DFT results

Task: estimate the SCAN result for GaScY (No. 129).
Answer: D(E) averaged from about 0.2 eV below to about 0.2 eV above E_F 1.192 states/eV per atom

Q: What does r2SCAN-L give for Ta2CoNi3 (R-3m)?
A: The D(E) averaged from about 0.2 eV below to about 0.2 eV above E_F is 1.276 states/eV per atom.

Q: What does HSE give for CuNiSb (P4/nmm) (on the lattice of RhNiSb)?
A: The D(E) averaged from about 0.2 eV below to about 0.2 eV above E_F is 0.396 states/eV per atom.

Q: What does vdW-DF-cx give for BaGeF (No. 166)?
A: The D(E) averaged from about 0.2 eV below to about 0.2 eV above E_F is 0.112 states/eV per atom.

Q: What does revTPSS give for AlNiCo2 (No. 123) (P = 12 GPa)?
A: The D(E) averaged from about 0.2 eV below to about 0.2 eV above E_F is 1.017 states/eV per atom, the mean Fermi velocity ⟨v_F⟩ is 2.006 10⁵ m/s, the spin polarization P close to the Fermi level is -73.54 % and the largest on-site spin moment is 1.356 μB.

Task: estimate the r2SCAN+SOC result for PtNiNb (No. 15) ((001)-plane biaxial strain: +4.5%, cell clamped out of plane).
Answer: D(E) averaged from about 0.2 eV below to about 0.2 eV above E_F 0.739 states/eV per atom

Task: estimate the vdW-DF3-opt2 result for HgRb2F5 (No. 123).
Answer: D(E) averaged from about 0.2 eV below to about 0.2 eV above E_F 0.663 states/eV per atom

Q: What does HISS+SOC give for Ta2GaC MAX phase (P63/mmc) (+2.4% biaxial strain in the (0001) plane, other dimensions held)?
A: The D(E) averaged from about 0.2 eV below to about 0.2 eV above E_F is 0.348 states/eV per atom, the E(ε) − E(0) is 23.59 meV/atom and the mean biaxial stress (tension positive) is 10.41 GPa.

Task: estimate the GGA-PBEsol result for GaTiB (No. 187) ((0001)-plane biaxial strain: +1%, cell clamped out of plane).
Answer: D(E) averaged from about 0.2 eV below to about 0.2 eV above E_F 0.168 states/eV per atom, mean Fermi velocity ⟨v_F⟩ 3.176 10⁵ m/s, E(ε) − E(0) 3.604 meV/atom and mean biaxial stress (tension positive) 4.673 GPa

Q: What does r²SCAN give for Nb2TiYGe2 (No. 99)?
A: The D(E) averaged from about 0.2 eV below to about 0.2 eV above E_F is 0.773 states/eV per atom, the Drude ħω_p (rms average over x, y and z) is 3.269 eV, the ab-plane unscreened plasma frequency is 3.441 eV, the c-axis unscreened plasma energy is 2.892 eV, the directionally averaged resistivity–mean free path product is 16.02 10⁻¹⁶ Ω m² and the ab-plane ρ × λ is 14.53 10⁻¹⁶ Ω m².

Q: What does HSE give for Rh3ScB2 (No. 191) (in the YRh3B2 lattice)?
A: The D(E) averaged from about 0.2 eV below to about 0.2 eV above E_F is 0.356 states/eV per atom.

Task: estimate the r2SCAN+D3(BJ)-ATM result for ordered Zr0.75Ti0.25N (No. 25).
Answer: D(E) averaged from about 0.2 eV below to about 0.2 eV above E_F 0.278 states/eV per atom